DFT results

[MACE-MPA-0 (machine-learned potential)] CSi₂O₆ (space group C222, no. 21): lowest Γ-point phonon frequency excluding acoustic modes (imaginary reported as negative) = -158.4 cm⁻¹
[GGA-PBEsol] WS₂ (tungsten disulphide), freestanding sheet, uniaxially strained in-plane by +2%, normal to a shortest lattice vector, remaining dimensions unchanged: lowest Γ-point phonon frequency excluding acoustic modes (imaginary reported as negative) = 290.8 cm⁻¹